DFT results

Formula & Symmetry & Method & Remark & Formation energy [eV per atom] \\
\hline
Ti$_5$VPd$_3$ & Fmm2, #42 & MACE-MPA-0 (machine-learned potential) & - & -0.37 \\
Heusler TaNi$_2$Ga & - & DFT-LDA & doubtful: it includes the strain energy of another functional's geometry & -0.40 \\